Computed values

1. AlN (aluminum nitride), B–Li complex (BAl–LiAl), charge 0, spin 1, about C1 symmetry, nucleus: Al with 4 N at 1.87 to 1.91 Å, 4.73 Å from the atom with the most spin: HSE06 (remark: the isotropic part lacks core polarization) principal ²⁷Al hyperfine value (smallest in size) -11.8 MHz, principal ²⁷Al hyperfine value (middle in size) -13.3 MHz, principal ²⁷Al hyperfine value (largest in size) -13.6 MHz
2. theta-aluminum oxide, Hf–vacancy complex (HfAl–VAl), charge -1, spin 1/2, on the Al site with 4 O at a mean 1.77 Å and the Al site with 6 O at a mean 1.93 Å, about Cs symmetry, nucleus: Al with 4 O at 1.75 to 1.80 Å, 3.13 Å from the atom with the most spin, mean of 2 alike: HSE06 (remark: the isotropic part lacks core polarization) principal ²⁷Al hyperfine value (smallest in size) 0.00 MHz, principal ²⁷Al hyperfine value (middle in size) -1.70 MHz, principal ²⁷Al hyperfine value (largest in size) -1.76 MHz